First-principles data

Crystal; Symmetry; System; Functional; Result
hexagonal Ba7F12Cl2; P-6; Se_{Cl} (18-fold site), 1 in 4; N12-SX; "computed largest gap near E_F 4.449 eV; computed ε(lowest unoccupied) − ε(highest occupied) 1.407 eV; total spin moment m_s of the cell 1 Bohr magnetons; largest atomic spin magnetic moment 0.535 Bohr magnetons"
TiAu2Cu; P4/mmm; -; LDA; "average DOS within approximately ±0.2 eV of the Fermi level 0.813 states/eV per atom; Fermi velocity averaged over the Fermi surface 3.878 10⁵ m/s; largest atomic spin magnetic moment 0.002 Bohr magnetons"